Calculated properties

formula, system, functional, remark, "lg(r_net / s⁻¹) per site, competing pathways excluded, T = 150 °C", "lg(r_net / s⁻¹) per site, competing pathways excluded, T = 250 °C", "lg(r_net / s⁻¹) per site, competing pathways excluded, T = 350 °C"
amorphous HfO2 with 6.7 OH/nm², "reaction O-H* + HfCl4 → O-HfCl3* + HCl at a full inhibitor layer of phenylphosphonic acid (bound by PhPO3H2 + OH* → PC6H5O3* + H* + H2O; 3.3 per nm²), 1.19 nm² cell, gas at 10 Pa", transition-state theory on ωB97M-V//r2SCAN+rVV10, not checked against measurements; an unconfirmed saddle; one patch of a glass that a learned potential made; with estimated vibrations, -1.2, 0.3, 0.0
"methylated amorphous SiO2 as a model for SiOCH, with 2.8 Si–CH3 nm⁻² and 1.4 OH nm⁻²", "reaction O-H* + Ru(tmm)(CO)3 → O-Ru(CO)3(tmm·H)* (Ru(tmm)(CO)3 = tricarbonyl(trimethylenemethane)ruthenium) at a full inhibitor layer of 1,3-diisopropylimidazol-2-ylidene (bound by IiPr + H* → C9H17N2*; 0.7 per nm²), 1.45 nm² cell, gas at 10 Pa", transition-state theory on r2SCAN+rVV10, "not checked against measurements; one patch of a glass that a learned potential made; the product can fall back, so it assumes a further step that takes 1 s; the slab may have a lower form; with estimated vibrations", -27.6, -24.9, -23.2
bare TiN(100), "reaction [C6H5N]H* + MoO2(acac)2 → [C6H5N]MoO(OH)(acac)2* (MoO2(acac)2 = bis(acetylacetonato)dioxomolybdenum) at a full inhibitor layer of aniline (bound by aniline → C6H6N* + ½ H2; 4.5 per nm²), 1.78 nm² cell, gas at 10 Pa", transition-state theory on r2SCAN+rVV10, "not checked against measurements; from a constrained structure, not a true saddle; its electronic state is in doubt; the final products' energy is unknown; with estimated vibrations", -52.5, -43.6, -37.5